Calculations on an arsenic vacancy defect in CaMg(AsO4)F (No. 15) with HSE06 yield a (-/3-) CTL above the VBM of 4.28 eV, a (-/3-) CTL below the CBM of 2.04 eV, a (3-/4-) CTL above the VBM of 5.51 eV, a (3-/4-) CTL below the CBM of 0.81 eV, a (4-/5-) CTL above the VBM of 5.53 eV and a (4-/5-) CTL below the CBM of 0.79 eV. Calculations on Te vacancy in AgInGeTe4 (I-4) with HSE06 yield a (2+/0) CTL above the VBM of 0.18 eV, a (2+/0) CTL below the CBM of 1.17 eV, a (0/-) CTL above the VBM of 0.88 eV, a (0/-) CTL below the CBM of 0.47 eV, a (-/2-) CTL above the VBM of 1.00 eV and a (-/2-) CTL below the CBM of 0.35 eV. Calculations on a substitutional nitrogen impurity at the oxygen site in t-HfO2 with HSE06 (remark: further charges may be stable) yield a (3+/+) CTL above the VBM of 2.12 eV, a (3+/+) CTL below the CBM of 4.25 eV, a (+/-) CTL above the VBM of 2.46 eV and a (+/-) CTL below the CBM of 3.90 eV. Calculations on hydrogen at an interstitial site in Sc2O2S (No. 194) with r2SCAN with HSE06 band edges yield a (+/-) CTL above the VBM of 1.69 eV and a (+/-) CTL below the CBM of 1.50 eV. Calculations on a terbium-on-zinc antisite in CsTbZnSe3 (No. 63) with HSE06 (remark: further charges may be stable; 4f levels left out) yield a (+/0) CTL above the VBM of 2.45 eV and a (+/0) CTL below the CBM of 0.53 eV. Calculations on hydrogen at an interstitial site in RbIO4 (No. 88) with HSE06 (remark: further charges may be stable) yield a (+/-) CTL above the VBM of 2.87 eV and a (+/-) CTL below the CBM of 1.70 eV. With r2SCAN+rVV10 with HSE06 band edges, we obtain for interstitial H in GaAl2Sb3 (Cc) a (+/-) CTL above the VBM of 0.47 eV and a (+/-) CTL below the CBM of 1.12 eV. With HSE06, we obtain for a substitutional fluorine impurity at the sulfur site in BaTb2S4 (No. 62) (site 4c at 0.48 0.25 0.28) (remark: 4f levels left out) a (+/0) CTL above the VBM of 2.55 eV and a (+/0) CTL below the CBM of 0.03 eV. With DD-RSH-CAM, we obtain for a substitutional selenium impurity at the phosphorus site in BaPt2P3 (No. 14) (site 4e at 0.07 0.12 0.57) a (+/0) CTL above the VBM of 0.48 eV and a (+/0) CTL below the CBM of 0.01 eV. Calculations on Si on Al's site in Sr2AlGeP (P21/m) with r2SCAN+rVV10 with HSE06 band edges yield a (+/0) CTL above the VBM of 0.49 eV and a (+/0) CTL below the CBM of 0.19 eV. With DD-RSH-CAM, we obtain for a substitutional tungsten impurity at the antimony site in wurtzite-derived Mg2SbN3 (remark: further charges may be stable) a (+/0) CTL above the VBM of 3.14 eV and a (+/0) CTL below the CBM of 0.19 eV. With DD-RSH-CAM, we obtain for a hydrogen vacancy defect in Dy(H2PO2)3 (No. 12) (site 8j at 0.24 0.19 0.87) (remark: By its imaginary polar vibration the perfect crystal would distort at 0 K, and these numbers are for the undistorted form; 4f levels left out) a (+/0) CTL above the VBM of 4.59 eV, a (+/0) CTL below the CBM of 4.69 eV, a (0/-) CTL above the VBM of 5.63 eV and a (0/-) CTL below the CBM of 3.64 eV.